DFT results

With HSE06, we obtain for the tetragonal Fe2Co3Pt5(110) surface (space group P4/mmm) (film thickness 5.7 Å) (remark: doubtful: it includes the strain energy of another functional's geometry) a γ_surf of 1.9 J/m^2. Calculations on the (010) surface of BaVSn2F8 (space group P-1) (11.0 Å film) with r2SCAN yield a γ_surf of 0.1 J/m^2. With LDA, we obtain for the (100) surface of Ru4Ni3 (space group C2/m) (8.5 Å film) (remark: doubtful: it includes the strain energy of another functional's geometry) a γ_surf of 3.5 J/m^2. With HSEsol, we obtain for the tetragonal SrPd2Si2(100) surface (space group I4/mmm) (film thickness 10.7 Å) (remark: doubtful: it includes the strain energy of another functional's geometry) a γ_surf of 1.1 J/m^2. Calculations on the orthorhombic TlFeBr3(001) surface (space group Pnma) (film thickness 22.6 Å) with optPBE-vdW (remark: doubtful: it includes the strain energy of another functional's geometry) yield a γ_surf of 0.2 J/m^2. Calculations on the orthorhombic Ti3B4(100) surface (space group Immm) (film thickness 4.5 Å) with MS-PBEl (remark: doubtful: it includes the strain energy of another functional's geometry) yield a γ_surf of 3.5 J/m^2. With PET-OMAD-S (machine-learned potential), we obtain for the tetragonal TiHfNbC3(110) surface (space group I4mm) (film thickness 8.9 Å) a γ_surf of 1.8 J/m^2. Calculations on the tetragonal RhPtCu4(110) surface (space group P4/mmm) (film thickness 3.8 Å) with r2SCAN yield a γ_surf of 2.0 J/m^2. Calculations on the rhombohedral Co2AgAl4(11-20) surface (space group R-3m) (film thickness 7.0 Å) with MACE-MPA-0 (machine-learned potential) yield a γ_surf of 1.4 J/m^2. With HSE06, we obtain for the orthorhombic Pt5NiGe3(010) surface (space group Amm2) (film thickness 17.3 Å) (remark: doubtful: it includes the strain energy of another functional's geometry) a γ_surf of 1.4 J/m^2. Calculations on the hexagonal Ti4C2SbP(11-20) surface (space group P-6m2) (film thickness 4.8 Å) with PET-MAD-S 1.6 (machine-learned potential) yield a γ_surf of 2.3 J/m^2. With HSE06, we obtain for the tetragonal Ti2NbPd(110) surface (space group P4/mmm) (film thickness 4.5 Å) (remark: doubtful: it includes the strain energy of another functional's geometry) a γ_surf of 2.1 J/m^2. Calculations on the tetragonal TiTaNbRh(110) surface (space group P4mm) (film thickness 9.0 Å) with mBEEF (remark: doubtful: it includes the strain energy of another functional's geometry) yield a γ_surf of 2.3 J/m^2. With HSE06, we obtain for the tetragonal TaIrZn2(100) surface (space group I-4m2) (film thickness 6.3 Å) (remark: doubtful: it includes the strain energy of another functional's geometry) a γ_surf of 2.0 J/m^2. Calculations on the monoclinic LaCu2F6(110) surface (space group C2/m) (film thickness 14.7 Å) with HSE06 (remark: doubtful: it includes the strain energy of another functional's geometry) yield a γ_surf of 0.3 J/m^2. With HSE06, we obtain for the cubic BaNiSn(001) surface (space group P213) (film thickness 3.4 Å) (remark: doubtful: it includes the strain energy of another functional's geometry) a γ_surf of 0.7 J/m^2. With SG4, we obtain for the monoclinic NiAu5In4(110) surface (space group C2/m) (film thickness 11.8 Å) (remark: doubtful: it includes the strain energy of another functional's geometry) a γ_surf of 0.9 J/m^2. With r2SCAN, we obtain for the tetragonal ordered Mg0.2Cd0.8O(100) surface (space group I-4) (film thickness 11.8 Å) (remark: doubtful: it includes the strain energy of another functional's geometry) a γ_surf of 1.6 J/m^2. With MS-PBEl, we obtain for the tetragonal TaNbCrRu(110) surface (space group P4mm) (film thickness 10.9 Å) (remark: doubtful: it includes the strain energy of another functional's geometry) a γ_surf of 2.9 J/m^2. Calculations on the orthorhombic NbRuP(001) surface (space group Pnma) (film thickness 10.7 Å) with PET-OMat-S (machine-learned potential) yield a γ_surf of 2.4 J/m^2. Calculations on the rhombohedral LiLuTe2(11-20) surface (space group R-3m) (film thickness 18.9 Å) with r2SCAN+SOC (remark: doubtful: it includes the strain energy of another functional's geometry) yield a γ_surf of 0.6 J/m^2. Calculations on the tetragonal Nb2Pt(101) surface (space group I4/mcm) (film thickness 6.0 Å) with PBEsol yield a γ_surf of 2.6 J/m^2. With HISS, we obtain for the hexagonal Gd2O2S(10-11) surface (space group P-3m1) (film thickness 8.9 Å) (remark: doubtful: it includes the strain energy of another functional's geometry) a γ_surf of 1.8 J/m^2. Calculations on the rhombohedral MgYPt4Al2(11-20) surface (space group R-3m) (film thickness 4.3 Å) with r2SCAN yield a γ_surf of 1.4 J/m^2.